* rhombohedral YInSe2 (space group R3m): HSE06 calculated Eg^dir 2.337 eV, hole effective mass (harmonic mean over directions) 0.238 m₀
* tetragonal strontium orthosilicate (space group I4/mmm): HSE06 calculated Eg^dir 6.251 eV
* rhombohedral Ba2MgCu (space group R3m), at the lattice parameters of Ba2MgPd: SCAN calculated band gap 0.0 eV
* triclinic MgCdHg3O5 (space group P1): PBEsol modulus of rigidity (Hill average) 17.80 GPa, isotropic Young's modulus in the Voigt–Reuss–Hill (VRH) scheme 49.77 GPa, highest phonon frequency at q = 0 for the cell used in the calculation 570.4 cm^-1, νH 0.398, speed of sound (longitudinal, polycrystalline) 3.479 km/s, S-wave velocity of the polycrystalline material 1.431 km/s